DFT-HSE06 predicts that a neutral copper-on-aluminum antisite defect (site 1 of 3) in La2Cu3ZnAl4 (#115) (cell size N_atoms = 30) has a density of states within about 0.4 eV of the Fermi level of 0.477 states/eV per atom. DFT-HSE06 predicts that a neutral titanium-on-antimony antisite defect in TiCu2Sb (#123) (cell size N_atoms = 32) has a density of states within about 0.4 eV of the Fermi level of 0.474 states/eV per atom. DFT-r2SCAN gives Zr6NbBi (#38) a density of states within about 0.4 eV of the Fermi level of 1.106 states/eV per atom, a shear modulus (Hill average) of 25.53 GPa, a Young's modulus (Hill average) of 70.48 GPa, a Poisson's ratio (Hill average) of 0.381, a longitudinal speed of sound in a polycrystal of 4.125 km/s and a transverse speed of sound in a polycrystal of 1.812 km/s. optPBE-vdW predicts that VCrPt6 (#123) has a density of states within about 0.4 eV of the Fermi level of 0.991 states/eV per atom, a spin polarisation near the Fermi level of 54.78 % and a largest spin moment on one atom of 2.939 μB. OFR2 gives Ba4Cu4P2SbAs (#44) a density of states within about 0.4 eV of the Fermi level of 0.231 states/eV per atom. DFT-r2SCAN gives phosphorus replacing selenium in Cr2AuSe4 (#227) (x_P = 12.5%) a density of states within about 0.4 eV of the Fermi level of 0.399 states/eV per atom, a spin polarisation near the Fermi level of 25.69 %, a net spin moment of the cell of 10.65 μB and a largest spin moment on one atom of 2.986 μB. r²SCAN+SOC predicts that gallium replacing aluminum in ZrRhAl2 (#123) (site fraction 1/16) has a density of states within about 0.4 eV of the Fermi level of 0.537 states/eV per atom. DFT-PBEsol gives Li substituting for Nb in Nb3Se4 (P63/m) (1 in 12) a density of states within about 0.4 eV of the Fermi level of 0.411 states/eV per atom. DFT-PBEsol gives cadmium replacing gallium in Ba2Au6ZnGa (#166) (site fraction 1/4) a density of states within about 0.4 eV of the Fermi level of 0.399 states/eV per atom. DFT-PBEsol gives a neutral iron-on-manganese antisite defect in MnFeCo2Ni4 (#99) (cell size N_atoms = 32) a density of states within about 0.4 eV of the Fermi level of 1.069 states/eV per atom, a spin polarisation near the Fermi level of -9.43 %, a net spin moment of the cell of 42.87 μB and a largest spin moment on one atom of 2.866 μB. DFT-r2SCAN gives aluminum replacing germanium in LaAu3Ge (#1) (site fraction 1/7) a density of states within about 0.4 eV of the Fermi level of 0.375 states/eV per atom. DFT-r2SCAN predicts that CsKAg2F6 (#97) has a density of states within about 0.4 eV of the Fermi level of 0.265 states/eV per atom.